When In2S3 [P61, hexagonal] is calculated with r²SCAN+rVV10, the widest phonon gap is 7 cm-1.

We ran r²SCAN+rVV10 on Ba2MgAu [R3m, rhombohedral] and found that its nearest neighbours (Mg–Au) is 2.75 Å, its nearest neighbours (Ba–Au) is 3.55 Å and its nearest neighbours (Ba–Mg) is 3.55 Å.

When monoclinic NiP2 [C2/c, monoclinic] (using the r²SCAN-relaxed structure) is calculated with G0W0 from PBE, the calculated band gap is 0.60 eV. Experimentally, it has a band gap of 0.5 eV (monoclinic, polycrystal, thermal gap, extrapolated to 0 K, resistivity versus temperature).

We ran r²SCAN+SOC on GdOCl [P4/nmm] and found that its magnetic anisotropy constant is -0.12 MJ/m³ and its magnetic anisotropy energy is -0.039 meV per magnetic atom.

We ran r²SCAN+SOC on TiVMoMn [P4mm] and found that its orbital moments (spins along a, Mo) is -0.005 μB and its orbital moments (spins along a, Mn) is 0.009 μB.

We ran HSE06+SOC on holes in ordered Ba0.5Sr1.5Si [Pmc21, orthorhombic] and found that its highest power factor over relaxation time (600 K) is 13 ×10¹⁰ W/(m K² s) and its highest power factor over relaxation time (900 K) is 21 ×10¹⁰ W/(m K² s).

We ran r²SCAN on the 197Au Mössbauer spectrum of Ni5AuZn4 [P4/mmm, tetragonal] and found that its quadrupole splitting (Au) is 0.24 mm/s, its field gradient Vzz (Au) is 2.26 ×10²¹ V/m² and its field gradient's asymmetry (Au) is 0.00.

When Ni9RhPt2 [P4/mmm] is calculated with r²SCAN+SOC, the magnetic anisotropy constant is 1.00 MJ/m³, the magnetic anisotropy energy is 0.088 meV per magnetic atom, the magnetic anisotropy field is 3.3 T, the magnetic hardness parameter is 1.45 and the bound on the energy product is 118 kJ/m³.

We ran r²SCAN+rVV10 on a film of TaP (001) [I41md] on RbI (100) [Fm-3m] (remark: this method failed a lab check: work of separation) and found that its work of separation is 0.30 J/m².

When MnCo5Ga2 [I4/mmm, tetragonal] is calculated with r²SCAN+SOC, the orbital moments (spins along c, Mn) is 0.018 μB and the orbital moments (spins along a, Mn) is 0.015 μB.

We ran r²SCAN on the 197Au Mössbauer spectrum of Ti4AuSiC2 [P-6m2, hexagonal] and found that its quadrupole splitting (Au) is -3.68 mm/s, its field gradient Vzz (Au) is -34.7 ×10²¹ V/m² and its field gradient's asymmetry (Au) is 0.00.

We ran r²SCAN on CrIr3 [P63/mmc, hexagonal] and found that its quadrupole coupling size (Ir) is 94.1 MHz and its highest NQR line (Ir) is 53.4 MHz.

We ran r²SCAN on Ba6IrPd2Au [R3, rhombohedral] and found that its field gradient Vzz (Ir) is -3.95 ×10²¹ V/m², its field gradient's asymmetry (Ir) is 0.00, its quadrupole coupling size (Ir) is 77.9 MHz, its highest NQR line (Ir) is 39.0 MHz, its field gradient Vzz (Au) is -8.03 ×10²¹ V/m² and its field gradient's asymmetry (Au) is 0.00.

We ran r²SCAN+rVV10 with HSE06 band edges on the Bi vacancy in BiSe2 [C2/m, monoclinic] (optimal growth conditions for forming the defect) (remark: further charges may be stable) and found that its formation energy with Fermi level at valence band top (charge -3) is 2.89 eV.

We ran r²SCAN+rVV10 with HSE06 band edges on a F-for-O substitution in C20H14N2O8 [P-1, triclinic] (Wyckoff 2i, x = 0.01, y = 0.84, z = 0.11, at equilibrium with the decomposition phases) (remark: further charges may be stable) and found that its formation energy with Fermi level at valence band top (charge +1) is -0.12 eV.

When ordered Hg0.25Cd0.75S [Pmn21, orthorhombic] is calculated with r²SCAN+SOC, the undoped conductivity over relaxation time (a, 600 K) is 6.1e-05 ×10¹⁸ per Ω m s, the undoped conductivity over relaxation time (b, 600 K) is 6e-05 ×10¹⁸ per Ω m s and the undoped conductivity over relaxation time (c, 600 K) is 6.3e-05 ×10¹⁸ per Ω m s.

When Sr(N3)2 [Fddd, orthorhombic] (temperature: 300 K) is calculated with r²SCAN, the four phonon percent of heat carrying phonons scattering is 9 and the tunnelling percent of conductivity is 12.

When mobile electrons in CsAuCl4 [C2/c, monoclinic] is calculated with r²SCAN+SOC, the highest power factor over relaxation time (600 K) is 17 ×10¹⁰ W/(m K² s) and the highest power factor over relaxation time (900 K) is 16 ×10¹⁰ W/(m K² s).

We ran r²SCAN+SOC on Mn2FeZn [P4mm, tetragonal] and found that its orbital moments (spins along c, Fe) is 0.048 μB, its orbital moments (spins along c, Zn) is -0.002 μB, its orbital moments (spins along a, Fe) is 0.054 μB and its orbital moments (spins along a, Zn) is -0.003 μB.

When MnCo3Zn2 [Cmmm, orthorhombic] is calculated with r²SCAN+SOC, the magnetic anisotropy constant is 0.16 MJ/m³, the magnetic anisotropy energy is 0.017 meV per magnetic atom, the magnetic anisotropy field is 0.32 T, the magnetic hardness parameter is 0.36 and the bound on the energy product is 230 kJ/m³.

We ran r²SCAN on the 193Ir Mössbauer spectrum of Hf3Ir2CuAl3 [P-62m, hexagonal] and found that its quadrupole splitting (Ir) is 6.38 mm/s, its field gradient Vzz (Ir) is 41.4 ×10²¹ V/m² and its field gradient's asymmetry (Ir) is 0.00.

We ran r²SCAN on the 193Ir Mössbauer spectrum of La6IrGa2 [Amm2, orthorhombic] and found that its quadrupole splitting (Ir) is 2.11 mm/s, its field gradient Vzz (Ir) is 13.1 ×10²¹ V/m² and its field gradient's asymmetry (Ir) is 0.54.

When W6PCl17 [C2] is calculated with r²SCAN+U+rVV10, the rms displacement along one axis at 0 K (W) is 0.035 Å, the rms displacement along one axis at 0 K (P) is 0.045 Å and the rms displacement along one axis at 0 K (Cl) is 0.057 Å.

We ran r²SCAN on the neutral Ce vacancy in CeRh3 [Pm-3m, cubic] (in the cerium-rich limit) (remark: ends as Rh on Ce's site, 4.9 Å from a vacancy of Rh) and found that its change of net moment is 0.0 μB.